DFT results

| Compound | Symmetry | Theory | Remark | Result |
|---|---|---|---|---|
| Fe3SnV2(PO4)6 | P1 | r2SCAN+U | - | D(EF) 0.25 per eV per atom |
| La2Ni4AuAs3 | P-4m2 | DFT-r2SCAN | - | real dielectric function ε1(633 nm) 1.6; imaginary permittivity ε″ at 633 nm 15 |
| orthorhombic Al3PmSrO7 | Cmm2 | DFT-r2SCAN | 4f levels left out | E above hull 7 meV atom⁻¹; density ρ 4.45 g/cm³ |
| orthorhombic LaKF4 | Pnma | DFT-r2SCAN | - | E above hull 0.0 meV atom⁻¹; cohesive energy 5.41 eV/atom; density ρ 4.45 g/cm³ |